Simulation summary

formula & space group & system & functional & remark & substitution energy [eV] \\
\hline
rhombohedral Ru6NiAl7 & R-3, #148 & point defect In(Al) (next to 2 Ni and 6 Ru), 1/14 substitution & DFT (r2SCAN) & - & 1.95 \\
tetragonal BeAg2SnTe4 & I-42m, #121 & point defect Hg(Ag), 1/8 substitution & hybrid DFT (HSE06) & doubtful: it includes the strain energy of another functional's geometry & 0.29 \\
Si8CGe7 & Pmm2 & Bi substituting for Si (site 4 of 6), 1 in 16 & hybrid DFT (HSE06) & - & 1.63 \\
InAl2BP4 & R3m & Si substituting for Al (site 1 of 2), 1 in 8 & DFT (r2SCAN) & - & 1.74 \\
stannite Cu2HgSiTe4 & - & point defect Ag(Si), 1/5 substitution & optB88-vdW & - & 0.49 \\
TaCo3 & I4/mmm & Nb substituting for Ta, 1 in 8 & DFT (PBEsol) & - & 0.23 \\
hexagonal Sc2Ni12P7 & P-6, #174 & point defect Ta(Sc) (15-fold site), 1/4 substitution & MS1 & doubtful: it includes the strain energy of another functional's geometry & 2.20 \\
tetragonal CuIn5S4Se4 & P-42m, #111 & point defect P(Se), 1/8 substitution & hybrid DFT (HSE06) & doubtful: it includes the strain energy of another functional's geometry & 2.14 \\
Hf4AuGeN2 & P-6m2 & As substituting for Au, 1 in 4 & r2SCAN+SOC & - & -0.11 \\
tetragonal Sc2TiRh5B2 & P4/mbm, #127 & point defect La(Sc), 1/8 substitution & MACE-MPA-0 (machine-learned potential) & - & 1.58 \\
Ga5AlP4As2 & Pm & Sb substituting for P (site 1 of 4), 1 in 8 & DFT (LDA) & doubtful: it includes the strain energy of another functional's geometry & 0.95 \\
orthorhombic Hf4TiC2N3 & Immm, #71 & point defect S(C), 1/6 substitution & MACE-MPA-0 (machine-learned potential) & - & 0.57 \\
hexagonal Ti5Si3 & P6_3/mcm, #193 & point defect W(Ti) (8-fold site), 1/20 substitution & DFT (r2SCAN) & - & 0.59 \\
monoclinic InVO4 & C2/m & Tl substituting for In (site 1 of 2), 1 in 4 & hybrid DFT (HSE06) & - & 2.78 \\
La3AlO & Cmcm & Zr substituting for La (15-fold site), 1 in 18 & PET-OMat-S (machine-learned potential) & - & 0.48 \\
Ta2NbSiC4 & P3m1 & P substituting for C (next to 1 Nb and 3 Ta), 1 in 16 & r2SCAN+SOC & doubtful: it includes the strain energy of another functional's geometry & 0.79 \\
InGa2AsSb2 & P3m1 & Zn substituting for Ga (site 2 of 4), 1 in 12 & PET-OMAD-S (machine-learned potential) & - & 0.40 \\
tetragonal Ti4NbGa3 & I4/mmm, #139 & point defect Al(Ga) (14-fold site), 1/12 substitution & DFT (PBEsol) & - & 0.31 \\
monoclinic Li2YScSe4 & P2/m, #10 & point defect Pb(Sc), 1/4 substitution & PET-OMat-S+D3(BJ) (machine-learned potential) & - & 3.90 \\
monoclinic YBiO3 & C2/c, #15 & point defect Ge(Bi), 1/8 substitution & hybrid DFT (HSE06) & - & 0.28 \\
L12 TaRh3 & - & point defect Sn(Ta), 1/8 substitution & OFR2 & doubtful: it includes the strain energy of another functional's geometry & 1.24 \\
tetragonal Ca2Pd4SnGe3 & P-4m2, #115 & point defect As(Ge) (4-fold site), 1/12 substitution & DFT (r2SCAN) & - & -0.14 \\
hexagonal WPt3 & P6_3/mmc, #194 & point defect Nb(W), 1/6 substitution & DFT (r2SCAN) & - & -2.03 \\
tetragonal YFeC & P4_2/mmc, #131 & point defect Sr(Y), 1/8 substitution & r2SCAN+rVV10 & - & 2.21 \\
Tl2MoO4 & C2 & W substituting for Mo, 1 in 4 & AM05 & doubtful: it includes the strain energy of another functional's geometry & -0.03 \\
beta-GaN & - & point defect Rh(Ga), 1/16 substitution & DFT (PBEsol) & - & 4.85 \\
tetragonal Fe2PtNiN & P4/mmm, #123 & point defect Cd(Ni), 1/6 substitution & MACE-MPA-0 (machine-learned potential) & - & 1.59 \\
AgGaTe2 & I-42d & Au substituting for Ag, 1 in 8 & DFT (r2SCAN) & - & 0.32 \\
C38-type MnAlGe & - & point defect Cr(Mn), 1/8 substitution & DFT (LDA) & doubtful: it includes the strain energy of another functional's geometry & 0.13 \\
Ba2Cu3VS6 & C2/c & P substituting for S (4-fold site), 1 in 12 & DFT (r2SCAN) & - & 1.40 \\
trigonal TaNb2Fe8Al & P3m1, #156 & point defect Co(Fe) (site 2 of 4), 1/24 substitution & r2SCAN+rVV10 & - & -0.14 \\
cubic MgLaCuGa & F-43m, #216 & point defect Ag(Mg), 1/8 substitution & PET-OMAD-S (machine-learned potential) & - & 0.35 \\